{"formula": "amorphous mixed oxide of indium, gallium and zinc in the atomic proportions 1:3:2", "case": "O atom (bonded to 3 Ga; 2.82 Å from the defect) at an O vacancy holding one H (charge -1; as H on metal; the missing O was bonded to 3 Ga; nearest metals Ga at 1.6 Å, Ga at 1.8 Å, Ga at 2.1 Å, Ga at 3.4 Å and Ga at 3.6 Å)", "xc": "DFT (r2SCAN)", "remark": "not checked against measurements; a learned potential made the glass; metals trap two of the electrons, and in HSE06 such forms are almost never as stable as charge +1; without the cell's charged background, about 0.2 eV higher per unit of positive charge; with the core hole its sign may differ", "O 1s XPS binding energy shift (initial-state approximation) referenced to the mean of all O sites in the defect-free film [eV]": -0.35, "initial-state chemical shift of the O 1s XPS binding energy from the same atom's defect-free value [eV]": -0.10}
{"formula": "Si–H bond cleavage in the silicon cluster model SiH(SiH₃)₂-H by OH⁻ in aqueous solution", "case": "1 M etchant, 2 more waters treated explicitly, associative channel", "xc": "B3LYP-D4/C-PCM", "remark": "this method missed its lab check; rough, as its top isn't a saddle", "ΔG at 25 °C from the lower to the upper of the two points defining the ωB97M-V barrier [kJ mol⁻¹]": 77.9}
{"formula": "a-InGaZnO₄ obtained at a quenching rate of 3 K ps⁻¹", "case": "Zn atom (bonded to 5 O; to 4 O without the defect; 3.73 Å from the defect) at interstitial H (charge -1; as a hydroxyl; nearest metals Ga at 2.4 Å, Zn at 2.5 Å, Zn at 2.6 Å, In at 2.7 Å and In at 2.8 Å)", "xc": "LAK on r²SCAN geometries", "remark": "such values missed their lab check; a learned potential made the glass; metals trap two of the electrons, and in HSE06 such forms are almost never as stable as charge +1; includes a lasting rearrangement of the glass; the sign means little, as η is near 1", "⁶⁷Zn NMR quadrupolar coupling parameter C_Q [MHz]": -10.0}
{"formula": "CHC(O)CH₂O on the (111) surface of copper", "xc": "rev-vdW-DF2", "net QTAIM charge on the adsorbate [e]": -1.39, "work function shift on adsorption at 1 adsorbate per 0.9 nm² [eV]": -0.28, "highest harmonic vibrational frequency of the adsorbate [cm⁻¹]": 2971}
{"formula": "wurtzite AlN with Sc on 25% of the cation sites, with the dopants confined to every second basal plane", "case": "stress-free, Al36Sc12N48 cell, uniform polarization reversal through the layered hexagonal structure", "xc": "DFT (r2SCAN)", "remark": "the same calculation in r2SCAN+rVV10 missed its lab check; real films switch at far lower fields", "intrinsic Ec from the steepest slope of the path (forward) [MV/cm]": 21.8, "Ec,int from the path's maximum slope, backward direction [MV/cm]": 21.8}
{"formula": "the reaction Hf(NH)Cl* → HfNCl* + H* on Hf/N-terminated HfN(100)", "xc": "harmonic transition-state theory on rev-vdW-DF2", "remark": "this method missed its lab check on barriers; the program warned about an electronic state; the barrier may be too low, as DFT didn't follow the whole path", "log10(kf/s⁻¹) at 200 °C": 1.8, "log10(kf/s⁻¹) at 300 °C": 3.7, "log10(kf/s⁻¹) at 400 °C": 5.0, "log10(k_rev/s⁻¹) at 300 °C, per site at unit coverages": 7.2}
{"formula": "amorphous In-Ga-O with In:Ga = 3:1", "case": "O atom (bonded to 3 In; 2.93 Å from the defect) at an O vacancy holding one H (charge +1; as H on metal; the missing O was bonded to 4 In; nearest metals In at 2.1 Å, In at 2.2 Å, In at 2.3 Å, In at 3.0 Å and Ga at 3.3 Å)", "xc": "LAK on r²SCAN geometries", "remark": "such values missed their lab check; a learned potential made the glass", "¹⁷O quadrupolar coupling constant C_Q [MHz]": 4.46}
{"formula": "bare (0001) surface of α-Al₂O₃", "case": "O atom (in C5H7O2; bonded to C, and to Al of the surface; accepting an H bond from O; one of 2 alike) of reacted acetylacetone (enol) (split into C5H7O2 (on Al) and H (on O)), at a coverage of 0.73/nm²", "xc": "r²SCAN ΔSCF on r²SCAN+rVV10 geometries", "remark": "other products may be lower", "EB(O 1s) (adsorbate-free surface E_vac = 0, calibrated to one experimental line) [eV]": 537.42, "EB(O 1s) − EB(substrate O 1s) [eV]": 2.08, "initial-state term of ΔEB(O 1s) relative to the substrate line [eV]": 1.93, "final-state contribution to the O 1s core-level shift relative to the substrate peak [eV]": 0.15}